Task: estimate the LAK on r2SCAN geometries result for an O atom (bonded to 1 In and 3 Zn; 3.12 Å from the defect) at an O vacancy (charge 0; the missing O was bonded to 4 Zn; nearest metals Zn at 1.5 Å, Zn at 1.8 Å, Zn at 1.9 Å, Zn at 2.8 Å and Zn at 3.3 Å) in amorphous InGaZnO_x (In/Ga/Zn molar ratio 1/1/4) (remark: such values missed their lab check; a learned potential made the glass; the sign means little, as η is near 1).
Answer: C_Q (e²qQ/h) of ¹⁷O -3.79 MHz

Task: estimate the LAK on r2SCAN geometries result for an O atom (bonded to 3 Ga; 2.40 Å from the defect) at an O vacancy (charge 0; the missing O was bonded to 4 Ga; nearest metals Ga at 1.4 Å, Ga at 2.0 Å, Ga at 2.1 Å, Ga at 2.2 Å and Ga at 3.4 Å) in Ga₂O₃ in the amorphous state (remark: such values missed their lab check; a learned potential made the glass).
Answer: C_Q (e²qQ/h) of ¹⁷O 4.50 MHz

Q: What does HSE06 on r2SCAN geometries give for an O atom (bonded to 3 In and 1 Ga; 3.43 Å from the defect) at interstitial H (charge +1; as a hydroxyl; nearest metals In at 2.5 Å, Ga at 2.7 Å, In at 2.7 Å, In at 2.8 Å and In at 3.1 Å) in amorphous InGaZnO_x (In/Ga/Zn molar ratio 2/1/1) (remark: such values missed their lab check; a learned potential made the glass)?
A: The C_Q (e²qQ/h) of ¹⁷O is -2.83 MHz.

Q: What does HSE06 on r2SCAN geometries give for an O atom (bonded to 1 In and 2 Ga; 3.39 Å from the defect) at an O vacancy holding one H (charge +1; as H on metal; the missing O was bonded to 2 In and 2 Ga; nearest metals Ga at 1.8 Å, Ga at 2.1 Å, In at 2.5 Å, In at 2.5 Å and Zn at 3.2 Å) in amorphous InGaZnO_x (In/Ga/Zn molar ratio 4/2/3) (remark: such values missed their lab check; a learned potential made the glass)?
A: The C_Q (e²qQ/h) of ¹⁷O is 5.75 MHz.

Q: What does LAK on r2SCAN geometries give for an O atom (bonded to 3 Ga at 1.88 to 1.91 Å) in amorphous oxide of Ga and Zn in the atomic ratio 2:1 (quenched, defect-free, sample ID 2) (remark: such values missed their lab check; a learned potential made the glass)?
A: The C_Q (e²qQ/h) of ¹⁷O is 5.95 MHz.

Q: What does HSE06 on r2SCAN geometries give for an O atom (bonded to 3 In and 1 Zn; 3.60 Å from the defect) at an O vacancy (charge +2; the missing O was bonded to 4 In; nearest metals In at 2.4 Å, In at 2.4 Å, In at 2.5 Å, In at 2.7 Å and Zn at 3.0 Å) in amorphous oxide of In and Zn in the atomic ratio 1:2 (remark: such values missed their lab check; a learned potential made the glass; the structure isn't a minimum in HSE06)?
A: The C_Q (e²qQ/h) of ¹⁷O is 2.95 MHz.

Task: estimate the LAK on r2SCAN geometries result for an O atom (bonded to 3 In and 1 Ga; 2.97 Å from the defect) at an O vacancy holding one H (charge +1; as H on metal; the missing O was bonded to 2 In and 2 Ga; nearest metals In at 2.0 Å, Ga at 2.3 Å, In at 2.3 Å, Ga at 2.4 Å and In at 2.9 Å) in amorphous In-Ga-Zn oxide (In:Ga:Zn = 3:2:1) (remark: such values missed their lab check; a learned potential made the glass).
Answer: C_Q (e²qQ/h) of ¹⁷O 1.84 MHz

Task: estimate the r²SCAN result for an O atom (bonded to 1 In, 1 Ga and 1 Zn; 2.95 Å from the defect) (the higher in coupling of 2 such) at an O vacancy holding one H (charge +1; as H on metal; the missing O was bonded to 2 In, 1 Ga and 1 Zn; nearest metals Ga at 1.7 Å, In at 2.1 Å, In at 2.6 Å, Zn at 2.6 Å and Ga at 3.7 Å) in amorphous InGaZnO_x (In/Ga/Zn molar ratio 1/3/2) (remark: such values missed their lab check; a learned potential made the glass).
Answer: C_Q (e²qQ/h) of ¹⁷O 5.99 MHz and ηQ 0.20

Task: estimate the r²SCAN result for an O atom (bonded to 1 Ga and 2 Zn at 1.83 to 1.97 Å) in amorphous InGaZnO_x (In/Ga/Zn molar ratio 1/3/6) (quenched, defect-free, sample ID 4) (remark: such values missed their lab check; a learned potential made the glass).
Answer: C_Q (e²qQ/h) of ¹⁷O 6.33 MHz and ηQ 0.40

Q: What does HSE06 on r2SCAN geometries give for an O atom (bonded to 2 In and 1 Ga; to 3 In and 1 Ga without the defect; 1.74 Å from the defect) at interstitial H (charge -1; as a hydroxyl; nearest metals Zn at 2.4 Å, In at 2.5 Å, In at 2.5 Å, In at 2.6 Å and Ga at 2.9 Å) in amorphous InGaZnO4 of low density (5.53 g/cm³) (remark: such values missed their lab check; a learned potential made the glass; it may ionize in a larger cell; metals trap two of the electrons, and in HSE06 such forms are almost never as stable as charge +1)?
A: The C_Q (e²qQ/h) of ¹⁷O is 2.56 MHz.

Task: estimate the HSE06 on r2SCAN geometries result for an O atom (bonded to 1 In and 3 Zn; 3.13 Å from the defect) at interstitial H (charge -1; as H on metal; nearest metals Zn at 1.7 Å, Zn at 1.7 Å, In at 2.7 Å, In at 3.0 Å and Zn at 3.0 Å) in amorphous oxide of In and Zn in the atomic ratio 1:5 (remark: such values missed their lab check; a learned potential made the glass; usually not the lowest form at this charge).
Answer: C_Q (e²qQ/h) of ¹⁷O -2.13 MHz

Q: What does HSE06 on r2SCAN geometries give for an O atom (neighbours In at 2.09 Å (which has 5 O), In at 2.12 Å (5 O), In at 2.12 Å (5 O); 2.35 Å from the defect) at an O vacancy (charge 0; the missing O was bonded to 3 In and 1 Ga; nearest metals In at 1.7 Å, Ga at 1.7 Å, In at 2.6 Å, In at 2.8 Å and In at 3.5 Å) in amorphous InGaZnO_x (In/Ga/Zn molar ratio 3/1/1) (remark: such values missed their lab check; a learned potential made the glass)?
A: The C_Q (e²qQ/h) of ¹⁷O is 5.00 MHz and the ηQ is 0.55.

Q: What does LAK on r2SCAN geometries give for an O atom (bonded to 4 Ga; 3.88 Å from the defect) at an O vacancy holding one H (charge +1; as H on metal; the missing O was bonded to 3 Ga; nearest metals Ga at 1.9 Å, Ga at 2.1 Å, Ga at 2.3 Å, In at 3.0 Å and Ga at 3.4 Å) in amorphous oxide of In and Ga in the atomic ratio 1:5 (remark: such values missed their lab check; a learned potential made the glass; the sign means little, as η is near 1)?
A: The C_Q (e²qQ/h) of ¹⁷O is 2.18 MHz.

Q: What does r²SCAN give for an O atom (bonded to 1 Ga and 3 Zn; 3.22 Å from the defect) at an O vacancy holding one H (charge -1; as H on metal; the missing O was bonded to 2 Ga and 1 Zn; nearest metals Zn at 1.6 Å, Ga at 1.8 Å, Zn at 3.0 Å, Ga at 3.2 Å and Zn at 3.3 Å) in amorphous oxide of Ga and Zn in the atomic ratio 1:2 (remark: such values missed their lab check; a learned potential made the glass; metals trap two of the electrons, and in HSE06 such forms are almost never as stable as charge +1)?
A: The C_Q (e²qQ/h) of ¹⁷O is 2.99 MHz and the ηQ is 0.45.

Task: estimate the r2SCAN with semicore states result for an O atom (bonded to 2 In and 2 Ga at 1.86 to 2.33 Å) in amorphous oxide of In and Ga in the atomic ratio 1:2 (quenched, defect-free, sample ID 1) (remark: such values missed their lab check; a learned potential made the glass).
Answer: C_Q (e²qQ/h) of ¹⁷O 3.07 MHz

Q: What does r²SCAN give for an O atom (bonded to 3 In and 1 Zn; 2.96 Å from the defect) at interstitial H (charge -1; as H on metal; nearest metals Zn at 1.7 Å, In at 1.9 Å, In at 2.9 Å, Zn at 3.1 Å and In at 3.5 Å) in amorphous InGaZnO_x (In/Ga/Zn molar ratio 5/1/3) (remark: such values missed their lab check; a learned potential made the glass; usually not the lowest form at this charge; includes a lasting rearrangement of the glass)?
A: The C_Q (e²qQ/h) of ¹⁷O is 1.67 MHz and the ηQ is 0.89.

Task: estimate the r²SCAN result for an O atom (bonded to 3 Ga; 3.19 Å from the defect) at an O vacancy holding two H (charge +2; as one H on metal and a hydroxyl; the missing O was bonded to 2 Ga and 1 Zn; nearest metals Ga at 1.7 Å, Ga at 2.1 Å, Zn at 2.2 Å, Zn at 3.3 Å and Zn at 3.5 Å) in amorphous oxide of Ga and Zn in the atomic ratio 1:1 (remark: such values missed their lab check; a learned potential made the glass).
Answer: C_Q (e²qQ/h) of ¹⁷O 5.34 MHz and ηQ 0.50

Q: What does HSE06 on r2SCAN geometries give for an O atom (bonded to 3 Ga; 3.94 Å from the defect) at an O vacancy (charge +2; the missing O was bonded to 4 Ga; nearest metals Ga at 1.9 Å, Ga at 2.1 Å, Ga at 2.2 Å, Ga at 2.4 Å and Ga at 3.6 Å) in amorphous Ga-Zn oxide (Ga:Zn = 5:1) (remark: such values missed their lab check; a learned potential made the glass)?
A: The C_Q (e²qQ/h) of ¹⁷O is 5.48 MHz.

Task: estimate the LAK on r2SCAN geometries result for an O atom (bonded to 1 In and 3 Zn; 2.66 Å from the defect) at an O vacancy holding two H (charge 0; as two H on metals; the missing O was bonded to 3 In and 1 Zn; nearest metals In at 2.1 Å, Zn at 2.1 Å, In at 2.2 Å, In at 2.6 Å and Zn at 2.9 Å) in amorphous oxide of In and Zn in the atomic ratio 1:3 (remark: such values missed their lab check; a learned potential made the glass).
Answer: C_Q (e²qQ/h) of ¹⁷O 3.39 MHz

Task: estimate the r²SCAN result for an O atom (bonded to 1 In, 1 Ga and 1 Zn; 3.25 Å from the defect) at an O vacancy (charge +2; the missing O was bonded to 1 In, 1 Ga and 2 Zn; nearest metals Zn at 2.4 Å, In at 2.5 Å, Zn at 2.7 Å, Zn at 2.9 Å and Ga at 3.0 Å) in amorphous In-Ga-Zn oxide (In:Ga:Zn = 1:1:2) (remark: such values missed their lab check; a learned potential made the glass; includes a lasting rearrangement of the glass).
Answer: C_Q (e²qQ/h) of ¹⁷O 4.30 MHz and ηQ 0.34

Task: estimate the HSE06 on r2SCAN geometries result for an O atom (bonded to 2 In and 1 Ga at 1.82 to 2.16 Å) in amorphous InGaZnO_x (In/Ga/Zn molar ratio 4/1/1) (quenched, defect-free, sample ID 3) (remark: such values missed their lab check; a learned potential made the glass).
Answer: C_Q (e²qQ/h) of ¹⁷O 5.71 MHz

Q: What does HSE06 on r2SCAN geometries give for an O atom (bonded to 1 In and 2 Ga; 1.68 Å from the defect) at interstitial H (charge +1; as a hydroxyl; nearest metals In at 2.6 Å, In at 2.6 Å, In at 2.7 Å, Ga at 2.8 Å and Ga at 2.9 Å) in amorphous In-Ga-Zn oxide (In:Ga:Zn = 3:1:2) (remark: such values missed their lab check; a learned potential made the glass; the sign means little, as η is near 1)?
A: The C_Q (e²qQ/h) of ¹⁷O is 3.81 MHz.

Task: estimate the HSE06 on r2SCAN geometries result for an O atom (bonded to 4 In; 3.94 Å from the defect) at interstitial H (charge -1; as a hydroxyl; nearest metals In at 2.4 Å, In at 2.5 Å, In at 2.6 Å, Ga at 2.9 Å and In at 2.9 Å) in amorphous oxide of In and Ga in the atomic ratio 3:1 (remark: such values missed their lab check; a learned potential made the glass; it may ionize in a larger cell; metals trap two of the electrons, and in HSE06 such forms are almost never as stable as charge +1).
Answer: C_Q (e²qQ/h) of ¹⁷O 2.52 MHz

Task: estimate the r²SCAN result for an O atom (bonded to 1 In and 3 Zn; 2.71 Å from the defect) at an O vacancy (charge +2; the missing O was bonded to 3 In; nearest metals In at 1.9 Å, In at 2.1 Å, In at 2.6 Å, Zn at 2.9 Å and Zn at 3.3 Å) in amorphous oxide of In and Zn in the atomic ratio 1:1 (remark: such values missed their lab check; a learned potential made the glass).
Answer: C_Q (e²qQ/h) of ¹⁷O -2.08 MHz and ηQ 0.47

Task: estimate the LAK on r2SCAN geometries result for an O atom (neighbours Ga at 1.82 Å (which has 4 O), Zn at 1.97 Å (4 O), In at 2.15 Å (6 O); 2.62 Å from the defect) at an O vacancy holding one H (charge -1; as H on metal; the missing O was bonded to 1 In, 1 Ga and 1 Zn; nearest metals In at 2.0 Å, Zn at 2.1 Å, Ga at 2.6 Å, Ga at 3.2 Å and Zn at 3.5 Å) in amorphous In-Ga-Zn oxide (In:Ga:Zn = 1:2:1) (remark: such values missed their lab check; a learned potential made the glass; metals trap two of the electrons, and in HSE06 such forms are almost never as stable as charge +1; includes a lasting rearrangement of the glass; the sign means little, as η is near 1).
Answer: C_Q (e²qQ/h) of ¹⁷O -3.56 MHz and ηQ 0.97

Task: estimate the r2SCAN with semicore states result for an O atom (bonded to 3 In at 2.10 to 2.15 Å) in amorphous oxide of In and Zn in the atomic ratio 5:1 (quenched, defect-free, sample ID 1) (remark: such values missed their lab check; a learned potential made the glass).
Answer: C_Q (e²qQ/h) of ¹⁷O 5.35 MHz

Q: What does LAK on r2SCAN geometries give for an O atom (bonded to 1 In and 2 Ga; 3.91 Å from the defect) at an O vacancy (charge +2; the missing O was bonded to 1 In and 2 Ga; nearest metals Ga at 2.2 Å, In at 2.3 Å, Ga at 2.4 Å, Ga at 3.4 Å and Zn at 3.5 Å) in amorphous In-Ga-Zn oxide (In:Ga:Zn = 2:3:1) (remark: such values missed their lab check; a learned potential made the glass)?
A: The C_Q (e²qQ/h) of ¹⁷O is 3.15 MHz.

Q: What does LAK on r2SCAN geometries give for an O atom (of a hydroxyl; neighbours In at 2.18 Å (which has 5 O), In at 2.19 Å (5 O), In at 2.29 Å (7 O); H at 1.001 Å; 1.0 Å from the defect) at interstitial H (charge +1; as a hydroxyl; nearest metals In at 2.5 Å, In at 2.5 Å, In at 2.7 Å, In at 2.8 Å and In at 2.9 Å) in In₂O₃ in the amorphous state (remark: such values missed their lab check; a learned potential made the glass)?
A: The C_Q (e²qQ/h) of ¹⁷O is -5.02 MHz and the ηQ is 0.12.

Task: estimate the r²SCAN result for an O atom (bonded to 2 Ga and 1 Zn at 1.83 to 1.97 Å) in amorphous oxide of Ga and Zn in the atomic ratio 1:5 (quenched, defect-free, sample ID 2) (remark: such values missed their lab check; a learned potential made the glass).
Answer: C_Q (e²qQ/h) of ¹⁷O 5.32 MHz and ηQ 0.73

Q: What does HSE06 on r2SCAN geometries give for an O atom (bonded to 3 In and 1 Ga at 1.87 to 2.55 Å) in amorphous In-Ga-Zn oxide (In:Ga:Zn = 2:2:1) (defect-free, quenched sample 3) (remark: such values missed their lab check; a learned potential made the glass)?
A: The C_Q (e²qQ/h) of ¹⁷O is 4.14 MHz.

Task: estimate the HSE06 on r2SCAN geometries result for an O atom (bonded to 2 Ga and 1 Zn; 3.84 Å from the defect) at interstitial H (charge +1; as a hydroxyl; nearest metals Ga at 2.5 Å, Zn at 2.5 Å, In at 3.0 Å, Ga at 3.4 Å and In at 3.4 Å) in amorphous InGaZnO_x (In/Ga/Zn molar ratio 1/4/1) (remark: such values missed their lab check; a learned potential made the glass).
Answer: C_Q (e²qQ/h) of ¹⁷O 5.87 MHz

Task: estimate the HSE06 on r2SCAN geometries result for an O atom (bonded to 2 Ga and 1 Zn; to 1 In and 2 Ga without the defect; 1.82 Å from the defect) at interstitial H (charge +1; as a hydroxyl; nearest metals In at 2.5 Å, Ga at 2.7 Å, In at 2.7 Å, In at 2.9 Å and Ga at 2.9 Å) in amorphous InGaZnO_x (In/Ga/Zn molar ratio 2/1/2) (remark: such values missed their lab check; a learned potential made the glass).
Answer: C_Q (e²qQ/h) of ¹⁷O 2.52 MHz